- CaLaAgSi<sub>3</sub> (#69), antimony replacing silicon (site 1 of 2), site fraction 1/12: DFT-r2SCAN mean density of states in a window of roughly ±0.4 eV centred on E<sub>F</sub> 0.358 states/eV per atom
- Ni7B3 (P63mc), neutral B vacancy, 40-atom cell, Ni-rich: r2SCAN+rVV10 formation energy E<sub>f</sub> 0.5 eV
- La<sub>2</sub>PtAl<sub>3</sub> (#166), neutral vacancy on the lanthanum sublattice, periodic cell with 24 atoms: DFT-HSE06 mean density of states in a window of roughly ±0.4 eV centred on E<sub>F</sub> 0.487 states/eV per atom
- SnTaVS<sub>6</sub> (#8), 2D slab, 2-layer: HSE06+D3(BJ) net magnetic moment μ 0.2 μ_B/atom
- Cs<sub>2</sub>TeI<sub>4</sub> (#139), neutral vacancy on the tellurium sublattice, supercell size: 28 atoms, reference: pure elements: r2SCAN+D3(BJ)-ATM (remark: doubtful: it includes the strain energy of another functional's geometry) formation energy E<sub>f</sub> 2.0 eV
- Ti<sub>3</sub>VO<sub>6</sub> (#6), neutral vacancy on the titanium sublattice (site 2 of 3), supercell size: 30 atoms, reference: pure elements: DFT-r2SCAN (remark: doubtful: it includes the strain energy of another functional's geometry) formation energy E<sub>f</sub> 1.5 eV
- Rb<sub>2</sub>Cu<sub>2</sub>HfTe<sub>4</sub> (#21): PET-OMat-S (machine-learned potential) bulk modulus B<sub>0</sub> 21 GPa
- La3YPt8 (Cm), Ca substituting for La (next to 4 La and 12 Pt), 1 in 9: r2SCAN+SOC (remark: doubtful: it includes the strain energy of another functional's geometry) energy of substitution 0.3 eV
- LiZnPO4 (I-4), (100) surface, 9.5 Å film: DFT-PBEsol electron affinity (EA) 3.8 eV
- (11-20)-oriented CsBiSTe surface (#160), film thickness 13.0 Å: DFT-PBEsol surface energy 0.3 J m⁻²
- (110)-oriented Ti<sub>2</sub>Pd<sub>3</sub> surface (#63), film thickness 17.8 Å: DFT-PBEsol mean density of states in a window of roughly ±0.2 eV centred on E<sub>F</sub> 0.874 states/eV per atom
- (10-10)-oriented ScAgSe<sub>2</sub> surface (#164), film thickness 16.7 Å: DFT-HSE06 surface energy 0.5 J m⁻²
- BeCu<sub>2</sub>Br<sub>4</sub> (#121): DFT-PBEsol bulk modulus B<sub>0</sub> 30 GPa
- Co3Cu (P4/mmm): DFT (LDA) mean density of states in a window of roughly ±0.2 eV centred on E<sub>F</sub> 1.213 states/eV per atom, Fermi velocity averaged over the Fermi surface 2.616 10⁵ m/s, spin polarization near E<sub>F</sub> -66.83 %, maximum spin magnetic moment on a single atom 1.489 μ_B
- BaVS<sub>3</sub>, (110)-oriented film, about 11 Å thick, with oxygen in place of the outermost sulfur: DFT-HSE06 net magnetic moment μ 0.2 μ_B/atom
- (11-20)-oriented Co<sub>4</sub>Pd surface (#166), film thickness 5.1 Å: DFT-r2SCAN net magnetic moment μ 1.6 μ_B/atom
- Sc2Rh5CuB2 (P4/mbm), Ga substituting for B, 1 in 8: DFT-PBEsol mean density of states in a window of roughly ±0.4 eV centred on E<sub>F</sub> 0.502 states/eV per atom
- YCoGa (#157): DFT-PBEsol mean density of states in a window of roughly ±0.4 eV centred on E<sub>F</sub> 0.847 states/eV per atom
- K<sub>2</sub>ScInO<sub>4</sub> (#10), sulfur replacing oxygen (next to 2 In and 1 Sc), site fraction 1/16: r2SCAN0 calculated largest gap near E<sub>F</sub> 5.272 eV, calculated highest occupied to lowest unoccupied eigenvalue gap 5.272 eV
- ordered Cs<sub>0.5</sub>Rb<sub>0.5</sub>CdP (#164), neutral cesium-on-rubidium antisite defect, periodic cell with 24 atoms: DFT-r2SCAN average outward movement of the atoms coordinating the defect site 0.034 Å, largest displacement magnitude among host-lattice atoms 0.051 Å
- Ir<sub>3</sub>InAl<sub>2</sub> (#123), silver replacing indium, site fraction 1/4: DFT-HSE06 mean density of states in a window of roughly ±0.4 eV centred on E<sub>F</sub> 0.196 states/eV per atom
- (11-20)-oriented Hf<sub>4</sub>GaSnN<sub>2</sub> surface (#187), film thickness 4.8 Å: HSE12s (remark: doubtful: it includes the strain energy of another functional's geometry) surface energy 1.8 J m⁻²
- Pd7ZnAs2Te2 (I4/mmm), Pb substituting for As, 1 in 4: DFT-r2SCAN a-axis lattice constant 3.934 Å, c-axis length 29.77 Å, mean dopant-site bond length (CN = 5) 2.709 Å, change in average atomic volume 1.837 %
- Mg2Pb3Se3Te2 (Imm2): r2SCAN0 photon energy at which the absorption coefficient reaches 10 μm⁻¹ 2.728 eV, reflectance at 589 nm 34.27 %, refractive index at 589 nm 3.824, extinction coefficient k at 589 nm 0.000, refractive index at 193 nm 1.337, extinction coefficient k at 193 nm 1.947